Simulation summary

r2SCAN+rVV10 predicts that a 4-atom titanium nucleus on the clean monoclinic HfO2(-111) surface (lowest-energy non-flat-lying structure) has a smallest Ti-Ti separation within the cluster of 2.40 angstrom, a minimum distance to surface O atoms of 2.00 angstrom, a cluster charge by Bader (QTAIM) partitioning of 1.39 e, a net Hirshfeld spin moment of the cluster of 2.1 μB and a binding energy of the cluster to the surface, relative to the free cluster in the same frozen geometry (positive if bound) of 7.89 eV.